Crystal; Symmetry; Theory; Remark; Formation energy per atom [eV per atom]
triclinic Cu₂F₈PSr; P1̄; DFT-PBEsol; -; -2.06
Mg2GeTe4; I-42m; WC; -; -0.40
rhombohedral Mg₂STe₄Zn₃; R3m; DFT-PBEsol; -; -0.57
rhombohedral C₃HfNbTa₂; R3m; DFT-PBEsol; -; -0.63
cubic AsBaK; F4̄3m; SOGGA; -; -0.71
tetragonal Mg₄SSe₂Te; I4̄2m; DFT-r2SCAN; -; -1.40
monoclinic CaGe₃Te₄; Pm; revTPSS; doubtful: it includes the strain energy of another functional's geometry; -0.48
Ca4Au3Sb; I4/mmm; DFT (LDA); -; -0.87
Ni2In-type MnFeGe; P63/mmc; MACE-MPA-0 (machine-learned potential); -; -0.10
HfVTi3S10; P3m1; rev-vdW-DF2; -; -1.40
tetragonal NNbTi; P4/nmm; optB86b-vdW; -; -1.24
tetragonal ordered Cd₀.₈Mg₀.₂Se; I4̄; MACE-MPA-0 (machine-learned potential); -; -0.76
monoclinic AsHRb₂Sn; P2₁/m; TPSS; doubtful: it includes the strain energy of another functional's geometry; -0.34
Ca2HfBiO6; R3; MACE-MPA-0 (machine-learned potential); -; -2.76
tetragonal Ag₃Co₄; I4/mmm; DFT-PBEsol; -; 0.25
VCo4Al3; P4/mmm; DFT (LDA); doubtful; -0.54
La2PdNiSb2; P-6m2; PET-OMat-S (machine-learned potential); -; -0.99
TiMo2NiSi4; Pm; DFT-PBEsol; -; -0.42
Sc4PdAg3; P4/mmm; PET-OMAD-S (machine-learned potential); -; -0.45
orthorhombic CrV; Imma; PET-OMat-S (machine-learned potential); -; -0.08
orthorhombic ordered GeS₀.₅Te₀.₅; Pmc2₁; DFT-PBEsol; -; -0.05
NaAgPbSe2; P2/c; DFT-HSE06; -; -0.61
rhombohedral BaLi₄Sb₂; R3̄m; DFT-PBEsol; -; -0.80
monoclinic Ge₃Mg₂S₆Zn; P2/m; DFT-PBEsol; -; -0.72